First-principles data

Compound, Space group, Method, Modulus of rigidity [GPa], Young's modulus [GPa]
Bi3AsSe3, P2_1/m, r2SCAN+rVV10, 16, 40
KPtN (potassium platinum nitride), P4_2/mmc, r²SCAN, 39, 100
Ba3Sb2S7, C2/c, r2SCAN+rVV10, 18, 45
Mg3In2Se6 (magnesium indium selenide), R3, r²SCAN, 15, 40
Cr5Rh, P4/mmm, r²SCAN, 101, 240
Mg4HgS5 (magnesium mercury sulfide), R3m, r²SCAN, 19, 52
β-GaS, P6_3/mmc, r2SCAN+rVV10, 23, 56
SrWO4 (strontium tungsten oxide), P4/nbm, r²SCAN, 37, 94